crystal & space group & system & method & remark & result \\
\hline
tetragonal TiVAl$_2$ & P4/mmm & neutral Al vacancy (Vac$_{\mathrm{Al}}$), 36-atom supercell, elemental reference states & DFT (r2SCAN) & - & formation energy 3.1 eV \\
hexagonal SnCuLa3Se7 & P63, no. 173 & As_{Se} (site 1 of 3), 1 out of 14 & hybrid DFT (HSE06) & - & calculated widest gap near the Fermi level 1.985 eV; calculated gap between filled and empty levels 0.000 eV \\
tetragonal Ni$_3$ZnAl$_2$ & P4/mmm & Cu substitutional on Al (CuAl), 1 of 8 replaced & DFT (r2SCAN) & - & density of states within about 0.4 eV of the Fermi level 0.508 states/eV per atom \\
tetragonal Mn$_2$CuCoSe$_4$ & P$\bar{4}$2m & - & WC & doubtful: it includes the strain energy of another functional's geometry & energy of mixing from Cu3CoSe4 and Mn3CoSe4 in the P-43m structure -73.20 meV/atom \\
tetragonal Cs$_2$NbCl$_4$I$_2$ & I4/mmm & neutral Nb vacancy (VNb), 36-atom simulation cell & DFT (r2SCAN) & - & density of states within about 0.4 eV of the Fermi level 0.622 states/eV per atom \\
LaBiRu2O6 & R3 & - & hybrid DFT (HSE06) & doubtful: the average over energy may be far from the value at the Fermi level itself, and can even change the other way & density of states within about 0.4 eV of the Fermi level 0.463 states/eV per atom \\
monoclinic InAl$_3$P$_2$Sb$_2$ & C2 & - & DFT (r2SCAN) & - & mean electron effective mass 0.36 m_e \\
Mn2Fe2Co & Fmmm & (010) surface, 3.9 Å film & DFT (r2SCAN) & doubtful & work function 4.3 eV \\
orthorhombic Hf$_5$ZrRu$_6$ & Cmmm & neutral Zr on the Hf site (ZrHf) (site 3 of 3), 36-atom supercell, elemental reference states & DFT (PBEsol) & - & formation energy 0.3 eV \\
tetragonal Mg$_{12}$AuIn$_3$ & P4/mmm & neutral In vacancy (VIn) (site 2 of 2), 32-atom supercell, elemental reference states & r2SCAN+SOC & doubtful & formation energy 1.4 eV \\
monoclinic Rb$_2$HOBr & P2$_1$/m & (100) surface plane, d$_{slab}$ = 13.1 Å & HISS & - & calculated smallest direct gap 5.267 eV \\
tetragonal La$_2$Pd$_3$RuGe$_4$ & P$\bar{4}$m2 & neutral Ge vacancy (VGe) (site 1 of 3), 30-atom supercell, elemental reference states & hybrid DFT (HSE06) & doubtful: it includes the strain energy of another functional's geometry & formation energy 1.3 eV \\
monoclinic Cu$_2$SnTe$_3$ & Cm & Se substitutional on Sn (SeSn), 1 of 5 replaced & DFT (PBEsol) & - & density of states within about 0.4 eV of the Fermi level 0.346 states/eV per atom \\
tetragonal WFePt$_2$ & P4/mmm & (110) surface plane, d$_{slab}$ = 7.7 Å & r2SCAN+rVV10 & - & net magnetic moment 0.9 μB/atom \\
monoclinic Cd$_5$STe$_3$Se & Pm & - & hybrid DFT (HSE06) & doubtful: it includes the strain energy of another functional's geometry & energy of mixing from Cd5STe4 and Cd5SSe4 in the Cm structure 7.744 meV/atom \\
monoclinic PtNiS$_4$ & P2/m & - & DFT (LDA) & - & calculated band gap 0.0 eV \\